At the HSE06 hybrid DFT level, Hf0.5Zr0.5O2:Sc,Ta (3.12 and 3.12 cat%, respectively) in the monoclinic P21/c phase (fully relaxed, single Hf15Zr15ScTaO64 SQS) shows a mean static permittivity (at fixed strain) of 18.3, a lowest principal static permittivity (at fixed strain) of 15.4, a middle principal static permittivity (at fixed strain) of 18.8 and a highest principal static permittivity (at fixed strain) of 20.6.
At the optB88-vdW//rev-vdW-DF2 level, the reaction CH2CC* → CHCC* + H* on Al-terminated RuAl(100) (remark: the same calculation in rev-vdW-DF2 missed its lab check) shows an activation barrier from the adsorbed reactant of 1.41 eV.
According to PBE0-D3(BJ) on r2SCAN+rVV10 geometries, the reaction Si-N + HCl → Si-Cl + H-N of one molecule with one Si-N bond in amorphous SiOCN with 11% H (modelled as Si40O40N18C10H14) (at one 1.72 Å bond picked as typical, with the attacked Si bonded to 2 O and 2 N, and the leaving N to 3 Si at angles of 122° and 127° to the bond) (remark: the glass is a bond-switching model; the attacked bond doesn't fully break) has a theoretical gap of the cell at Γ (at the transition state) of 5.43 eV and a theoretical gap of the cell at Γ (in the product) of 5.50 eV.
At the r2SCAN+rVV10 level, α-PbO2-type TiO2 with 4 Al for Ti and 2 O vacancies in 12 formula units (lowest-energy config. found, stress = 0, SG P-1) (remark: not checked against measurements; the α-PbO2-type cell is probably only metastable; the α-PbO2-type cell's phonons weren't tested) shows a shortest lattice constant of 4.494 Å, a middle lattice constant of 4.886 Å, a longest lattice constant of 5.436 Å, a volume per formula unit of 29.75 Å³ and a largest displacement from an ideal site of 0.56 Å.
According to transition-state theory on rev-vdW-DF2//r2SCAN+rVV10, MoO2Cl2 adsorbed on a full inhibitor layer of acetylacetone (enol) (bound by Hacac → C5H7O2* + ½ H2; 3.3 per nm²) on clean molybdenum (110) surface (A = 1.54 nm² per cell) (remark: not checked against measurements; the adsorbed precursor is ionized, so this holds only at about one per cell; with estimated vibrations) has a Arrhenius activation energy of molecular desorption (400 °C) of 0.52 eV, a log10 of the rate constant of molecular desorption in s⁻¹ (250 °C) of 11.4 and a log10 of the rate constant of molecular desorption in s⁻¹ (400 °C) of 12.6.
According to r2SCAN meta-GGA, chlorine at the coincidence-lattice interface of iridium (111) with the aluminum-terminated (0001) face of α-phase Al2O3 (solute replacing Ir, d = 3.8 Å from the interface plane, solute density 1/0.77 nm⁻², coincidence cell 3:1, twist 30°, ε(Al2O3) = -1.1%, -1.1%) (remark: not checked against measurements; an idealized interface, with no sites tried inside the Al2O3; the cell's two interfaces act on each other across the thin layer) has a segregation energy from a substitutional site in bulk Ir (negative if bound) of -0.28 eV.
According to DFT-LDA, Ca-Hf co-doped wurtzite AlN with 8.33% Ca and 8.33% Hf on the cation sites ((0001) film, in-plane biaxial strain +1%, a single quasi-random Al40Ca4Hf4N48 configuration) (remark: not checked against measurements) has a lattice constant a of 3.217 Å and a lattice constant c of 4.954 Å.
At the HSE06 hybrid DFT level, the fluorine-on-oxygen substitutional defect in amorphous indium-gallium-zinc oxide (In:Ga:Zn molar ratio of 3:1:2) (at an O site originally bonded to Zn at 1.94 Å, Ga at 1.95 Å, Zn at 2.06 Å, In at 2.24 Å) (remark: a learned potential made the glass; not checked against measurements; one site in one model; may include the glass's own relaxation; in a larger cell the conduction band may take its electrons; includes a lasting rearrangement of the glass) shows a transition level below conduction band (+1/-1) of -1.44 eV.
At the rev-vdW-DF2 level, CH2C on Si-terminated tetragonal WSi2(112) (remark: the surface itself rearranges) shows a shortest bond from adsorbate C to surface Si of 1.86 Å, a shortest bond from adsorbate C to surface W of 2.26 Å, a C-C bond length within the adsorbate of 1.42 Å and a longest C-H bond length within the adsorbate of 1.10 Å.
According to r2SCAN + T-matrix and Boltzmann transport, a substitutional W dopant (WSi) in c-Si (defect conc. 1E20/cm³, zero charge, 2 unpaired e⁻) (remark: this method missed its lab check; leaves out scattering by the defect's spin or reorientation) has a lattice thermal conductivity at 300 K (with only the defect's mass change) of 60.6 W/(m K) and a lattice thermal conductivity at 300 K (with only the defect's force-constant change) of 107 W/(m K).
At the r2SCAN+rVV10 level, polar orthorhombic ZrO2 (space group 29) with a cation-site Si fraction of 6.25% ((001) film, in-plane biaxial strain -2%, a single quasi-random Zr30Si2O64 configuration) shows a volume per cation site of 32.97 Å³, a mean polar displacement of the anions from their fluorite sites of 0.234 Å and a mean in-plane stress (positive if tensile) of -8.5 GPa.
According to ωB97M-V//ωB97X-D3(BJ), SnF3(OH2)⁺ formation from gas-phase SnF4(OH2) (e⁻ + SnF4(OH2) → SnF3(OH2)⁺ + F + 2e⁻) (remark: not checked against measurements) has a thermochemical threshold energy at 0 K of 12.97 eV.
According to transition-state theory on optB88-vdW//r2SCAN+rVV10, the reaction Ru(chd)(CO)2* + H2 → Ru(chd)(CO)2(H2) (which leaves the surface) on amorphous Si3N4 with 4.3 NH2 and 4.3 NH per nm², carrying the product of Ru(chd)(CO)3 → Ru(chd)(CO)2* + CO (at a gas pressure of 10 Pa, in a 1.16 nm² simulation cell) (remark: not checked against measurements; its edge-sharing tetrahedra may be unusually reactive; one patch of a glass that a learned potential made; the slab has a lower form) has a log10 of the net rate per site in s⁻¹, ignoring competing reactions (150 °C) of -4.0, a log10 of the net rate per site in s⁻¹, ignoring competing reactions (250 °C) of -2.4, a log10 of the net rate per site in s⁻¹, ignoring competing reactions (350 °C) of -1.3 and a log10 of the net rate per site in s⁻¹, ignoring competing reactions (450 °C) of -0.5.
According to LAK on r2SCAN geometries, an O atom (bonded to 2 In, 1 Ga and 1 Zn; 3.34 Å from the defect) at an O vacancy (charge +2; the missing O was bonded to 3 In and 1 Ga; nearest metals In at 2.2 Å, Ga at 2.2 Å, In at 2.4 Å, In at 2.9 Å and Zn at 3.5 Å) in InGaZnO4 in the amorphous state (remark: such values missed their lab check; a learned potential made the glass) has a quadrupole coupling C_Q of ¹⁷O of -2.03 MHz.
According to transition-state theory on optB88-vdW//r2SCAN+rVV10, hexafluoroacetylacetone (enol) adsorbed on clean ruthenium (0001) surface (A = 1.01 nm² per cell) (remark: not checked against measurements) has a Arrhenius activation energy of molecular desorption (250 °C) of 2.20 eV, a log10 of the rate constant of molecular desorption in s⁻¹ (150 °C) of -6.4, a log10 of the rate constant of molecular desorption in s⁻¹ (250 °C) of -1.3, a log10 of the rate constant of molecular desorption in s⁻¹ (350 °C) of 2.1 and a log10 of the rate constant of molecular desorption in s⁻¹ (450 °C) of 4.5.
According to rev-vdW-DF2, the reaction SiOCH(CH2N(CH3)2)(CH3)* → dmap* + Si* on Ni/Si-terminated NiSi(111) precovered with 7.8 O per nm² (1.16 nm² cell, dmap: 1-dimethylamino-2-propoxide) (remark: not checked against measurements; the surface itself rearranges; the layer rearranges into a lower form than its reference; the layer has a lower arrangement that the search missed; the search may have missed a lower arrangement of the layer) has a reaction energy (each species adsorbed separately) of -0.36 eV.
According to PBEsol ΔSCF on r2SCAN+rVV10 geometries, a C atom (bonded to O and 3 C; one of 4 alike) of gaseous tetrakis(tert-butoxo)hafnium (Hf(OtBu)4) (isolated gas-phase molecule) (remark: its lab check passed, but lacked some of these elements) has a core-level C 1s binding energy (from the vacuum level, calibrated to one measured line) of 291.85 eV and a core-level C 1s binding-energy shift (relative to C bonded to 4 H in gaseous CH4) of 1.01 eV.
According to GGA-PBEsol, LuPdSn (No. 189) (relaxed using the r2SCAN functional) has a ballistic conductance per area (across the (0001) plane) of 0.510 ×10¹⁵ S/m², a ballistic conductance per area (across the (10-10) plane) of 0.213 ×10¹⁵ S/m², a ballistic conductance per area (across the (11-20) plane) of 0.206 ×10¹⁵ S/m² and a ballistic conductance per area (across the (10-11) plane) of 0.469 ×10¹⁵ S/m².
At the B3LYP-D4/C-PCM level, the first transition state in the aqueous cleavage of the Si-F bond of Si(OSiH3)3-F (a cluster model of fluorinated SiO2) by NH3 (3 further explicit waters, etchant at 1 mol/L, associative path; at this point: Si-N forms) shows a Si-F distance (bond to the leaving group) of 1.661 Å, a magnitude of the imaginary frequency of 176 cm-1, a Si-N distance (forming bond) of 2.504 Å and an angle between the forming bond and the bond to the leaving group of 177 degrees.
According to HSE06 on r2SCAN geometries, heavily doped InGaZnO4 (R3m) in which 3.1×10²¹ tungsten atoms per cm³ replace 25% of the gallium atoms (crystal with separate Ga and Zn layers, neutral dopants in a periodic supercell, undoped r2SCAN lattice parameters, Cs site symmetry, without SOC) (remark: not checked against measurements; another form is close in energy, and other methods may prefer it; one dopant per cell can't show mixed charge states; dopant states pin the Fermi level, so the carrier count is an estimate) has a number of free electrons per dopant of 0.12.
At the r2SCAN+rVV10 level, the reaction Zr(CH3)3* + F* + CH4(g) → Zr(CH3)4* + HF(g) at a top Zr atom (originally bonded to 6 F) on (-111) face of β-ZrF4 (surface area of 1.80 nm² per cell) (remark: not checked against measurements) shows a reaction energy of the ligand's uptake of 3.87 eV.
According to LAK on r2SCAN geometries, an O atom (bonded to 2 In and 1 Ga at 1.90 to 2.10 Å) in amorphous InGaZnO_x (In/Ga/Zn molar ratio 2/2/1) (melt-quench model no. 5, without defects) (remark: such values missed their lab check; a learned potential made the glass) has a quadrupole coupling C_Q of ¹⁷O of 4.51 MHz.
According to r2SCAN+rVV10, an N atom (bonded to 2 C) of gaseous imidazole (isolated molecule) has a shortest bond length N-C of 1.31 Å and a longest bond length N-C of 1.37 Å.
At the r2SCAN-D4//ωB97X-D3(BJ) level, the formation of Al(N(CH3)2)F2 and SiH3F from AlF3 and SiH3N(CH3)2 by gas-phase ligand exchange (remark: not checked against measurements) shows a reaction enthalpy at 298 K of -0.8 kJ/mol.
According to PBEsol + Boltzmann transport with a constant relaxation time, La3Tl5 (No. 63) (geometry optimized at the r²SCAN level, axis convention b < a < c) (remark: the same calculation in r2SCAN missed its lab check on Hall coefficients for a constant mean free path) has an ordinary weak-field Hall coefficient at 295 K (negative if electron-like) (field along a) of -3.21 ×10⁻¹⁰ m³/C, an ordinary weak-field Hall coefficient at 295 K (negative if electron-like) (field along b) of -4.90 ×10⁻¹⁰ m³/C, an ordinary weak-field Hall coefficient at 295 K (negative if electron-like) (field along c) of -6.77 ×10⁻¹⁰ m³/C and an ordinary weak-field Hall coefficient at 295 K (negative if electron-like) (averaged over directions) of -4.96 ×10⁻¹⁰ m³/C.
According to RPBE//r2SCAN+rVV10, the etch step *TaCl4 + *Cl → TaCl5(g) (the Ta is an adatom, and takes Cl from the terrace) on Ta(110) with 4.9 Cl per nm² on its terrace (1.23 nm² cell) (remark: not checked against measurements; its electronic state is in doubt) has a reaction energy (to the adsorbed product in its lowest form found) of 0.90 eV and a desorption energy of the gaseous product (from its lowest adsorbed form found) of 1.36 eV.
At the PBE0-D3(BJ)//ωB97X-D3(BJ) level, the gas-phase dissociative ionization e⁻ + Rh(CNMe) → Rh + CNMe⁺ + 2 e⁻ (CNMe: methyl isocyanide) (remark: not checked against measurements; a ground state's spin is unsure; an atom's spin-orbit lowering may be too small) shows a thermochemical threshold energy at 0 K of 13.32 eV.
According to ωB97X-D3(BJ), gaseous MoHCl⁺ (sextet, rearranged, cation of: chlorohydridomolybdenum) has a zero-point energy of 0.225 eV.
At the B3LYP-D4/C-PCM level, the third transition state in the aqueous cleavage of the Si-O bond of Si(CH3)(OH)2-OSiH3 (a cluster model of a low-k organosilicate) by two HF (3 further explicit waters, etchant at 1 mol/L, its parts already together, associative path; at this point: Si-O breaks) shows a Si-O distance (bond to the leaving group) of 2.319 Å and a magnitude of the imaginary frequency of 114 cm-1.
At the r2SCAN ΔSCF on r2SCAN+rVV10 geometries level, an O atom (in a molecule with no bond to the surface; bonded to H and C; accepting an H bond from O, donating an H bond to O) of intact adsorbed BuOH on amorphous SiO2 with 4.1 OH per nm² (coverage 0.69 per nm²) (remark: not checked against measurements; one small patch, and a learned potential made the glass; the surface is metastable, as it has a lower form) shows a core-level O 1s binding-energy shift (relative to O bonded to H and C in gaseous BuOH) of -0.18 eV, an initial-state part of the O 1s shift (relative to O bonded to H and C in gaseous BuOH) of 0.97 eV and a final-state (screening) part of the O 1s shift (relative to O bonded to H and C in gaseous BuOH) of -1.15 eV.
At the transition-state theory on HSE06-D3(BJ)//r2SCAN+rVV10 level, the reaction O-H* + Ru(acac)2(CO)2 → O-Ru(acac)(CO)2* + Hacac (Ru(acac)2(CO)2 = bis(acetylacetonato)dicarbonylruthenium) on Cu2O(100) with 5.6 bridging OH per nm² (a model of copper's native oxide) (1.43 nm² cell, gas at 10 Pa) (remark: r2SCAN+rVV10 missed its lab check on sticking probabilities; a higher saddle may lie on the way; an unconfirmed saddle; from a constrained structure, not a true saddle) shows a Arrhenius activation energy of the reaction from the adsorbed state (250 °C) of 1.06 eV, a log10 of the rate constant of the reaction from the adsorbed state in s⁻¹ (250 °C) of 1.3, a log10 of the reverse rate constant in s⁻¹ (250 °C) of 6.1 and a log10 of the reaction probability per collision (250 °C) of -7.5.
At the r2SCAN meta-GGA level, CsCl-type RhAl(110) under a thin melt-quenched SiO2 layer deposited with about 4 extra O atoms per nm² (43×10¹⁴ atoms/cm² in the layer, 2-sample average, 100 Å² lateral cell) (remark: a learned potential made the layer) shows a mean Al-O bond length between added atoms and the substrate of 1.82 Å and a mean Rh-O bond length between added atoms and the substrate of 2.29 Å.